{"formula": "Sn5Si3", "sg": "Amm2", "xc": "HSE06", "volume [Å³ per atom]": 28.9}
{"formula": "ZnS", "sg": "P3m1", "xc": "HSE06", "lattice constant a [Å]": 3.836, "lattice constant c [Å]": 31.34, "density [g/cm³]": 4.053, "mean distance to the nearest neighbour [Å]": 2.349, "shortest distance from Zn to its first shell of neighbours [Å]": 2.348, "longest distance from Zn to its first shell of neighbours [Å]": 2.353, "observed": "ZnS (phase not stated): density 4100 kg/m³ (Ag-activated scintillator)"}
{"formula": "SbSeI (antimony selenoiodide)", "sg": "P63mc", "xc": "rev-vdW-DF2", "lowest optical phonon at the zone centre (negative if imaginary) [cm⁻¹]": 19.63, "lattice thermal conductivity across the c axis at 300 K [W/(m K)]": 2.617}
{"formula": "B4PAsSb2", "sg": "Pmm2", "case": "at p = 2 GPa", "xc": "r²SCAN", "calculated smallest direct gap [eV]": 0.373}